Formula, Symmetry, Case, Theory, Calculated Eg^dir [eV]
monoclinic CsClF2, No. 12, "(100) face, 12.5 Å slab", HISS+SOC, 6.705